{"formula": "ZnAlAsS", "sg": "R3m", "xc": "r2SCAN+rVV10", "density [g/cm³]": 3.93, "energy relative to the most stable decomposition products [meV/atom]": 4, "atomization energy per atom [eV/atom]": 3.68}
{"formula": "PbGe7", "sg": "P-43m", "case": "(211) surface", "xc": "DFT (r2SCAN)", "specific surface energy [J m-2]": 0.8}
{"formula": "Th2Ir4Ga3", "sg": "Cmce", "xc": "phonons alone in r2SCAN, at 300 K", "electron λ_mfp (300 K, r2SCAN) [nm]": 3.7}
{"formula": "BaPt5Si2", "sg": "Immm", "case": "(001) surface", "xc": "DFT (r2SCAN)", "electron work function [eV]": 2.8}
{"formula": "orthorhombic perovskite barium metaplumbate", "xc": "DFT (r2SCAN)", "density [g/cm³]": 8.26, "energy relative to the most stable decomposition products [meV/atom]": -30, "atomization energy per atom [eV/atom]": 4.59, "experimental value": "BaPbO3 (perovskite type): density = 8.352 g/cm³ (X-ray cell volume)"}
{"formula": "CaAg6Si2", "sg": "P4/mmm", "xc": "DFT (r2SCAN)", "heat of formation [eV/atom]": -0.1}
{"formula": "Ti4AgGaC2", "sg": "P-6m2", "xc": "DFT (r2SCAN)", "cell volume per atom [Å3/atom]": 14}
{"formula": "orthorhombic strontium stannate", "sg": "Pnma", "xc": "DFT (r2SCAN)", "ion-clamped dielectric constant (r²SCAN)": 3.97}
{"formula": "TbBi2O4Br", "sg": "P4/mmm", "xc": "hybrid DFT (HSE06)", "remark": "4f levels left out", "calculated band gap Eg [eV]": 2.3}
{"formula": "Zn2Mn2Nb2O9", "sg": "P-3c1", "xc": "HSE06 (on a learned potential's structures, which DFT didn't relax again where its forces were small, with any size correction from that potential's own relaxations, and in HSE06's lattice)", "HSE06-calculated migration energy Em of Cu_i along the easiest route [eV]": 0.345}
{"formula": "BaHg12Cd11O24", "sg": "C2/m", "case": "no spin", "xc": "r2SCANh", "cell volume per atom [Å3/atom]": 16}
{"formula": "Ca2TmCu6Ge6", "sg": "Fmmm", "xc": "DFT (r2SCAN)", "heat of formation [eV/atom]": -0.4}
{"formula": "monoclinic samaria", "xc": "the study of doping limits (r2SCAN, against HSE06's band edges)", "n-type doping limit below the conduction band minimum [eV]": -0.05, "EF − EV at the p-type doping limit [eV]": 0.98}
{"formula": "Ba2CdSb2", "sg": "Cmc21", "xc": "HSE06 with spin-orbit coupling", "calculated band gap Eg [eV]": 0.9}
{"formula": "NdCu2Mn5O12", "sg": "Immm", "xc": "DFT (r2SCAN)", "bulk modulus B0 [GPa]": 221}
{"formula": "FeAl31O48", "sg": "R3", "xc": "DFT (r2SCAN)", "remark": "the magnetic order is undecided", "magnetic moment [Bohr magnetons per atom]": 0.1}